Q: What does r2SCAN give for Mg₂HgSeTe₂ (P3m1) (remark: doubtful: it includes the strain energy of another functional's geometry)?
A: The formation energy is -0.86 eV per atom.

Q: What does GLLB-SC give for T2-MgAl2C2 (P-3m1) (+1.2% biaxial strain in the (0001) plane)?
A: The hole mass (harmonic mean over directions) is 0.666 m_e.